We ran PBEsol on Mn_Pd (11-fold site) in trigonal Pd2Si (palladium silicide) (P31m) (site fraction 1/18) and found that its density of electronic states g(E) within roughly 0.4 eV on either side of the Fermi level is 0.235 states/eV per atom, its spin polarisation of the electronic states near the Fermi level is -24.85 %, its net magnetic moment of the simulation cell (spin only) is 3.655 Bohr magnetons and its maximum local spin moment is 3.546 Bohr magnetons.

We ran HSE12s on monoclinic Al8 Mo2 Nb1 (C2/m) and found that its density of electronic states g(E) within roughly 0.4 eV on either side of the Fermi level is 0.298 states/eV per atom.

When neutral V_Si (next to 1 Ni, 3 Si and 3 Ti) in trigonal Ni2 Si6 Ti1 (P-3m1) (36-atom simulation cell) is calculated with HISS, the density of electronic states g(E) within roughly 0.4 eV on either side of the Fermi level is 0.212 states/eV per atom.

We ran PBEsol on Sr_Ba in tetragonal Ba1 Cu1 Ge3 (I4mm) (site fraction 1/5) and found that its density of electronic states g(E) within roughly 0.4 eV on either side of the Fermi level is 0.269 states/eV per atom.